First-principles data

Q: What does r²SCAN give for the Ti-F pair (TiAl–FO) in alpha-Al2O3?
A: The metastable (0/-1) defect level above the top of the valence band is 6.83 eV and the metastable (-1/-2) defect level above the top of the valence band is 6.57 eV.

Q: What does r²SCAN give for the Lu-Ca pair (LuHf–CaHf) in baddeleyite-type HfO2?
A: The metastable (-2/-3) defect level above the top of the valence band is 0.57 eV.